DFT results

vdW-DF-C09 predicts that Zr2TaMoGe2 in Pmc21 (remark: doubtful: it includes the strain energy of another functional's geometry) has a heat of formation of -0.69 eV atom⁻¹.
PET-OMat-S (machine-learned potential) gives Ag2Bi3In in Amm2, no. 38 (remark: doubtful: it relaxed to a cell whose proportions differ from the given one's by over 8%) a heat of formation of 0.10 eV atom⁻¹.
LDA gives Ni7Zn3 in C2/m, no. 12 (remark: doubtful: it includes the strain energy of another functional's geometry) a heat of formation of -0.19 eV atom⁻¹.
PET-OMAD-S (machine-learned potential) gives K3NaAu2As2 in Pm a heat of formation of -0.46 eV atom⁻¹.
r2SCAN gives MgSe3TeZn3 in P3m1, no. 156 a heat of formation of -0.90 eV atom⁻¹.
LDA gives SnTa2W3 in Cmmm, no. 65 (remark: doubtful: it includes the strain energy of another functional's geometry) a heat of formation of 0.13 eV atom⁻¹.
r2SCAN gives Mg5NiPd4 in P4/mmm, no. 123 a heat of formation of -0.61 eV atom⁻¹.
SevenNet-0 (machine-learned potential) gives Ag2InSbSe4 in Cccm, no. 66 a heat of formation of -0.26 eV atom⁻¹.
LDA predicts that PbMoF6 in P312 has a heat of formation of -2.62 eV atom⁻¹.
PET-MAD-S 1.6 (machine-learned potential) gives Ti3Te4 in R-3m (remark: doubtful: it includes the strain energy of another functional's geometry) a heat of formation of -0.55 eV atom⁻¹.
BEEF-vdW gives CuGa12Nb8Ni3 in R-3m, no. 166 a heat of formation of -0.36 eV atom⁻¹.
SOGGA predicts that AgBi2Ca in P4/nmm, no. 129 has a heat of formation of -0.43 eV atom⁻¹.
RPA@r2SCAN predicts that CoSiZr in P63mc, no. 186 has a heat of formation of -0.69 eV atom⁻¹.
PBEsol predicts that Ge2In3O14Sr3Ta in P321, no. 150 has a heat of formation of -2.28 eV atom⁻¹.
PBEsol predicts that CoFeMn2O4 in I-4, no. 82 (remark: not the ground state) has a heat of formation of -0.90 eV atom⁻¹.
PET-MAD-S 1.6 (machine-learned potential) gives AuCuI6K2 in I4/mmm, no. 139 a heat of formation of -0.88 eV atom⁻¹.